DFT results

r²SCAN gives triclinic Au2 C1 La8 Ru1 (P-1, #2) an energy of formation of -0.40 eV/atom.
r²SCAN predicts that orthorhombic Ge2 Mg1 Rh1 (Cmcm, #63) has an energy of formation of -0.41 eV/atom.
r²SCAN predicts that monoclinic O14 P5 Pr1 (P2_1/c, #14) has an energy of formation of -2.53 eV/atom.
r²SCAN predicts that monoclinic Cu1 O1 P2 Y2 (C2/m, #12) has an energy of formation of -1.92 eV/atom.